OFR2 run on orthorhombic CsH2I (Pmmn) finished: 50th-percentile optical transition energy = 7.470 eV
PBEsol run on BaLa2O4 (Cmcm), neutral La-on-Ba antisite, 28-atom cell finished: calculated maximum gap around the Fermi energy = 2.430 eV, calculated energy gap between occupied and unoccupied states = 0.000 eV
r²SCAN run on CsCl-type GdCu, (110)-oriented surface, 9.7 Å slab finished: workfunction = 3.11 eV
HSE06 run on tetragonal Y2AgGe2 (P4/mbm), neutral N interstitial (N(i)), 30-atom supercell, elemental reference states (remark: doubtful: it includes the strain energy of another functional's geometry) finished: defect formation enthalpy ΔHf = -0.86 eV
SCAN+rVV10 run on monoclinic ordered Hf0.25Zr0.75MoSi (Pm) (remark: doubtful: it includes the strain energy of another functional's geometry) finished: alloy formation enthalpy from the Pnma parent compounds HfMoSi and ZrMoSi = 1.206 meV per atom
r2SCAN+D3(BJ) run on monoclinic ZnC2O4 (zinc(II) oxalate) (P2_1/c), substitutional Ag impurity at the Zn site (Ag(Zn)), substitution level 1/4 finished: net spin magnetic moment per cell = 1 μB, largest local magnetic moment (spin contribution) = 0.493 μB
OFR2 run on monoclinic ordered Ga0.5Al1.5NAs (Pm), neutral N monovacancy (V(N)) (next to 4 Al), 32-atom host supercell finished: electronic DOS in a window of about ±0.4 eV centered on the Fermi energy = 0.110 states/eV per atom
LDA run on TiV2Si6 (C222), (001) surface, 19.1 Å film finished: workfunction = 4.44 eV
LDA run on YScN2 (C2), neutral Sc vacancy (site 3 of 3), 36-atom cell (remark: doubtful: the moment doesn't fit the electron count, so bands are partly filled on this k-mesh) finished: net spin magnetic moment per cell = 1.607 μB, largest local magnetic moment (spin contribution) = 0.295 μB
optB86b-vdW run on LaScTiIr2 (I-4m2), (100) surface, 4.3 Å film finished: workfunction = 3.22 eV
HISS+SOC run on Sc3Ru2NiSn3, thin (10-10)-oriented layer, roughly 13 angstroms thick, using the ordered phase's crystallographic axes, outermost scandium atoms replaced by lutetium finished: electronic DOS in a window of about ±0.2 eV centered on the Fermi energy = 0.608 states/eV per atom
PBEsol run on orthorhombic LiH2SeI (Pmma), neutral native H interstitial (H(i)), 40-atom host supercell finished: net spin magnetic moment per cell = 1 μB, largest local magnetic moment (spin contribution) = 0.215 μB
PBEsol run on monoclinic In5Se (Cm), (010)-oriented surface, 7.7 Å slab finished: mean nearest-neighbour distance = 2.873 angstrom, extent of the slab's atomic coordinates along the surface normal = 6.579 angstrom, min. internuclear distance = 2.727 angstrom
PET-OMat-S (machine-learned potential) run on tetragonal LaRh2SbAs (P4/nmm) finished: cell volume per atom = 20.5 Å3/atom
HISS run on rhombohedral Nb6Cu7 (R-3m), (10-11)-oriented surface, 8.4 Å slab finished: workfunction = 3.79 eV
PET-OMat-S (machine-learned potential) run on tetragonal TiTa2Si2 (P4/mbm) (remark: without LO-TO splitting) finished: highest Γ-point phonon frequency = 476 cm⁻¹
optB86b-vdW run on MgZn3Se3Te (R3m), (11-20) surface, 10.3 Å film finished: ionization potential (IP) = 5.60 eV
N12 run on monoclinic ordered Cd0.4Zn0.6Te0.1S0.3Se0.6 (Pm) finished: alloy formation enthalpy from the R3m parent compounds Cd2Zn3S2Se3 and Cd2Zn3Te2Se3 = -6.634 meV per atom
vdW-DF2 run on hexagonal Cu3Ge (tricopper germanide) (P6_3/mmc), (10-10)-oriented surface, 13.6 Å slab finished: workfunction = 4.85 eV; vs lab value: Cu3Ge (Pmmn): work function = 4.47 eV (epitaxial film on sapphire, average value, Kelvin probe force microscopy)
vdW-DF-C09 run on Sc4Zn3Al (R-3m), (11-20) surface, 11.7 Å film (remark: doubtful: it includes the strain energy of another functional's geometry) finished: E_surf = 1.77 J/m^2
MACE-MPA-0 (machine-learned potential) run on GaAl3As4 (P3m1), neutral Al vacancy (site 6 of 6), 64-atom cell, from the pure elements finished: defect formation enthalpy ΔHf = 3.77 eV
rVV10 run on trigonal Ni2AuInSb (P3m1) finished: calculated band gap = 0.00 eV
r²SCAN run on zinc-blende GaN (F-43m), Cr substituting for Ga, 12.5% Cr finished: net spin magnetic moment per cell = 3 μB, largest local magnetic moment (spin contribution) = 2.505 μB
r²SCAN run on monoclinic Pb2RuBiO6 (P2_1/c) (remark: not the ground state) finished: magnetic moment = 0.30 μB/atom
SevenNet-l3i5 (machine-learned potential) run on monoclinic Na2MgIrO4 (P2/m) finished: bulk modulus K = 102 GPa
HSE06 run on chalcopyrite copper gallium ditelluride (I-42d), (110)-oriented surface, 8.5 Å slab finished: calculated minimum vertical band gap = 1.911 eV; vs lab value: bulk CuGaTe2 (chalcopyrite, I-42d): band gap = 1.2 eV (300 K)
HSEsol run on CaAu8Al4 (C2/m), neutral Al vacancy, 26-atom cell finished: electronic DOS in a window of about ±0.4 eV centered on the Fermi energy = 0.295 states/eV per atom
HSE06 run on Li3YAs2, (10-10) film, about 11 Å thick (on the ordered crystal's own axes) finished: calculated minimum vertical band gap = 0.878 eV
LDA run on monoclinic In5GaAs2Sb4 (C2) finished: calculated band gap = 0.00 eV
rVV10 run on trigonal TaPt3Se8 (P-3m1), neutral Se monovacancy (V(Se)) (site 4 of 4), 36-atom supercell, elemental reference states finished: defect formation enthalpy ΔHf = 1.51 eV
MS-B86bl run on tetragonal Zr4NiGa (P4/mcc) finished: ΔEf = -0.41 eV atom⁻¹
HSE06 run on RbH2SeI (Pmma) finished: calculated maximum gap around the Fermi energy = 4.528 eV, calculated energy gap between occupied and unoccupied states = 4.528 eV